FeMg3O4 (C2/m, No. 12) by DFT (HSE06) -> band gap of the HSE06 run from which G0W0 starts 2.97 eV
MnBa2B6O12 (R-3, No. 148) by DFT (HSE06) -> band gap of the HSE06 run from which G0W0 starts 5.09 eV